{"formula": "tetragonal barium magnesium oxide BaMgO2", "sg": "P4/nmm", "xc": "PBEsol+D3", "remark": "doubtful", "hole conductivity effective mass (directional harmonic mean) [m₀]": 1.496}
{"formula": "BaSiO3", "sg": "R-3m", "xc": "PBEsol", "hole conductivity effective mass (directional harmonic mean) [m₀]": 1.699}
{"formula": "tetragonal titanium ruthenium nickel antimonide Ti2RuNiSb2", "sg": "I-42d", "xc": "PBEsol", "hole conductivity effective mass (directional harmonic mean) [m₀]": 0.761, "polycrystalline shear modulus in the Voigt-Reuss-Hill approximation [GPa]": 66.47, "Young's modulus E in the Hill approximation [GPa]": 173.8, "second-order elastic constant C11 [GPa]": 239.9, "second-order elastic constant C12 [GPa]": 107.0}
{"formula": "InAl3O6", "sg": "Cm", "xc": "mBJ", "remark": "doubtful", "hole conductivity effective mass (directional harmonic mean) [m₀]": 2.277}
{"formula": "triclinic MgPb3TeS2Se", "sg": "P1", "xc": "PBEsol", "hole conductivity effective mass (directional harmonic mean) [m₀]": 0.230, "excess enthalpy over a mechanical mixture of Cm MgPb3S3Se and Cm MgPb3Te3Se [meV/atom]": 37.09}
{"formula": "Sc2Ga3AlN6", "sg": "Cmmm", "xc": "TM", "hole conductivity effective mass (directional harmonic mean) [m₀]": 0.372}
{"formula": "trigonal BaMg2P2O8", "sg": "P-3", "xc": "PBEsol", "remark": "doubtful", "hole conductivity effective mass (directional harmonic mean) [m₀]": 5.967}
{"formula": "tetragonal lithium copper titanium sulfide Li2Cu2TiS4", "sg": "I-42m", "xc": "PBEsol", "hole conductivity effective mass (directional harmonic mean) [m₀]": 0.864, "polycrystalline shear modulus in the Voigt-Reuss-Hill approximation [GPa]": 18.67, "Young's modulus E in the Hill approximation [GPa]": 49.29, "second-order elastic constant C11 [GPa]": 97.53, "second-order elastic constant C12 [GPa]": 29.91}
{"formula": "1T-hafnium diselenide", "case": "freestanding sheet, number of layers: 2", "xc": "rev-vdW-DF2", "hole conductivity effective mass (directional harmonic mean) [m₀]": 0.177}
{"formula": "tetragonal sodium aluminum selenide NaAlSe2", "sg": "I-42d", "xc": "r²SCAN", "hole conductivity effective mass (directional harmonic mean) [m₀]": 0.639}
{"formula": "Al6AsN5", "sg": "P31m", "xc": "PBEsol", "remark": "doubtful", "hole conductivity effective mass (directional harmonic mean) [m₀]": 1.605}
{"formula": "monoclinic Hf4ZrTiN4O6", "sg": "Cm", "xc": "r²SCAN", "hole conductivity effective mass (directional harmonic mean) [m₀]": 1.051, "excess enthalpy over a mechanical mixture of Amm2 Hf2TiN2O3 and Amm2 Hf2ZrN2O3 [meV/atom]": 4.026}
{"formula": "K2Cd2STeSe", "sg": "Cm", "xc": "PBEsol", "remark": "doubtful", "hole conductivity effective mass (directional harmonic mean) [m₀]": 0.472}
{"formula": "monoclinic ordered BaAs1.5P1.5", "sg": "Cm", "xc": "PBEsol", "remark": "doubtful: the gap is so narrow that the bands may be inverted", "hole conductivity effective mass (directional harmonic mean) [m₀]": 0.470}
{"formula": "cubic potassium barium mercury antimonide KBaHgSb", "sg": "F-43m", "xc": "PBEsol", "hole conductivity effective mass (directional harmonic mean) [m₀]": 0.393}
{"formula": "Ca2AuO2Br", "sg": "R-3m", "xc": "MGGAC", "remark": "doubtful", "hole conductivity effective mass (directional harmonic mean) [m₀]": 3.026}
{"formula": "CdCl2-type nickel dioxide", "xc": "LAK", "hole conductivity effective mass (directional harmonic mean) [m₀]": 3.841}
{"formula": "Sr4As2ClBr", "sg": "P2/m", "xc": "GLLB-SC", "hole conductivity effective mass (directional harmonic mean) [m₀]": 0.844}
{"formula": "orthorhombic calcium zinc oxide Ca2ZnO3", "sg": "Cmc21", "xc": "EV93", "remark": "doubtful", "hole conductivity effective mass (directional harmonic mean) [m₀]": 2.306}
{"formula": "monoclinic In3Ga3SeTe5", "sg": "Cm", "xc": "mBEEF", "hole conductivity effective mass (directional harmonic mean) [m₀]": 0.436}
{"formula": "orthorhombic CuBSSe", "sg": "I212121", "xc": "r²SCAN", "hole conductivity effective mass (directional harmonic mean) [m₀]": 0.645, "polycrystalline shear modulus in the Voigt-Reuss-Hill approximation [GPa]": 59.59, "Young's modulus E in the Hill approximation [GPa]": 151.1, "VRH Poisson's ratio": 0.268, "v_L (polycrystal) [km/s]": 6.137, "aggregate shear-wave velocity V_S [km/s]": 3.454}
{"formula": "monoclinic Ba2CaB2S6", "sg": "C2/m", "xc": "MS-PBEl", "remark": "doubtful", "hole conductivity effective mass (directional harmonic mean) [m₀]": 0.744}
{"formula": "monoclinic W2Mo2S2Te5Se", "sg": "Cm", "xc": "rev-vdW-DF2", "hole conductivity effective mass (directional harmonic mean) [m₀]": 1.369, "excess enthalpy over a mechanical mixture of Pm WMoSSe3 and Pm WMoSTe3 [meV/atom]": 2.284}
{"formula": "Tl4NiPtBr8", "sg": "I4/mmm", "xc": "HSE06", "hole conductivity effective mass (directional harmonic mean) [m₀]": 0.577, "excess enthalpy over a mechanical mixture of P4/mmm Tl2PtBr4 and P4/mmm Tl2NiBr4 [meV/atom]": -0.874}